Calculated properties

With r2SCAN, we obtain for PtAu3 [C2/m] a volume of 17 Å³/atom.

With HSE06, we obtain for Sc2S [P4/nmm] a sizes of the largest moments within atomic spheres (Sc) of 0.19 μB.